DFT results

Compound; Space group; Case; Method; Remark; Result; measured
La₂PdPt; R3̄m, #166; (112̄0) slab, slab thickness = 4.2 Å; DFT-r2SCAN; -; vacuum work function 3.20 eV; -
AuGaPd₂Sc₄; R3̄m, #166; zinc atom occupying a gallium lattice site, substituted fraction x = 1/4; PET-MAD-S 1.6 (machine-learned potential); -; energy of substitution 0.50 eV; -
NbTi5Si6; Immm; -; WC; -; DOS near E_F (about ±0.4 eV) 0.608 states/eV per atom; -
As₂SeSiY₄; I4̄m2, #119; (100) slab, slab thickness = 5.7 Å; SOGGA; -; computed E_g 0.00 eV; -
Al₅Co₄Nb; P4/mmm, #123; (110) slab, slab thickness = 8.0 Å; DFT-r2SCAN; -; "mean nearest-neighbour (NN) spacing 2.439 Å; slab thickness between the outermost nuclei 6.187 Å; shortest nearest-neighbor distance 2.369 Å"; -
Mg2Zn3S3Te2; R3m; -; DFT-r2SCAN; -; m_e* 0.23 mₑ; -
TaNb2Mo2Si10; Fmmm; neutral Nb vacancy, 45-atom cell, from the pure elements; DFT-r2SCAN; -; formation energy 4.59 eV; -
wurtzite CdSe; -; -; Stillinger-Weber (force field); -; bulk elastic modulus 54 GPa; bulk modulus = 53 GPa
Co₄Ga₃V; I4/mmm, #139; -; DFT-r2SCAN; -; "DOS near E_F (about ±0.2 eV) 0.338 states/eV per atom; spin polarization ratio near the Fermi energy 24.39 %; G_VRH 98.29 GPa; E_Hill 252.7 GPa; elastic stiffness c11 341.6 GPa; elastic stiffness c12 97.64 GPa"; -
Ag₂CaLi₂P₂; R3̄m, #166; (101̄1) slab, slab thickness = 10.9 Å; r2SCAN+SOC; -; computed direct band gap 0.568 eV; -
P₂S₃SnY₆; P1̄, #2; neutral sulfur-on-phosphorus antisite, calculated in a cell of 36 atoms; DFT-HSE06; -; DOS near E_F (about ±0.4 eV) 0.274 states/eV per atom; -
CoAu3Cu2Sn6; C2/m; (100) surface, 19.4 Å film; r2SCAN+rVV10; -; surface energy 1.13 J m-2; -
Zn5Se2Te3; Imm2; neutral Te-on-Se antisite, 30-atom cell, from the pure elements; DFT-PBEsol; -; formation energy 0.52 eV; -
NPtScTi₂; I4/mcm, #140; (100) slab, slab thickness = 8.5 Å; DFT-HSE06; doubtful: it includes the strain energy of another functional's geometry; surface energy 2.14 J m-2; -
Ba₂CaMnO₆; Fm3̄m, #225; iron atom occupying a manganese lattice site, substituted fraction x = 1/4; PBEsol+DMFT; -; "max. long-lived d moment (PM state) 2.742 μB; max. instantaneous d moment 3.036 μB"; -
CoNi₅; P4/mmm, #123; (110) slab, slab thickness = 6.9 Å; HSE12; doubtful: it includes the strain energy of another functional's geometry; surface energy 0.82 J m-2; -
Mn3Ga2Al2; C2/m; (100) surface, 8.1 Å film; N12; -; computed E_g 0.00 eV; -
AlMoNiTa; F4̄3m, #216; -; HISS; -; "G_VRH 106.9 GPa; E_Hill 274.0 GPa; elastic stiffness c11 359.1 GPa; elastic stiffness c12 134.0 GPa; elastic stiffness c44 103.3 GPa; Voigt-Reuss-Hill Poisson ratio ν_VRH 0.281"; -
Ni₆Ta₂VZn₃; Cmmm, #65; -; DFT-PBEsol; -; bulk elastic modulus 195 GPa; -
MnPd₆V₂; C2/m, #12; (001) slab, slab thickness = 7.7 Å; PBEsol+DMFT; -; "max. long-lived d moment (PM state) 3.999 μB; max. instantaneous d moment 4.082 μB"; -
CoIr₃Si₂; Pmc2₁, #26; (110) slab, slab thickness = 6.9 Å; DFT-HSE06; doubtful; vacuum work function 5.01 eV; -
ordered Ga₀.₂Al₀.₈N; I4̄, #82; (100) slab, slab thickness = 7.0 Å; PET-MAD-S 1.6+D3(BJ) (machine-learned potential); -; surface energy 4.59 J m-2; -
Au₆GaMg₅; C2/m, #12; neutral gallium-on-magnesium antisite (next to 8 Au, 2 Ga and 4 Mg), calculated in a cell of 24 atoms; HSE03; doubtful; DOS near E_F (about ±0.4 eV) 0.286 states/eV per atom; -
NpSi₂; C2/c, #15; neutral silicon self-interstitial, calculated in a cell of 24 atoms; DFT-HSE06; -; "DOS near E_F (about ±0.4 eV) 0.444 states/eV per atom; spin polarization ratio near the Fermi energy -0.97 %; total spin magnetic moment of the cell 0.583 μB; largest single-site spin moment (m_max) 3.595 μB"; -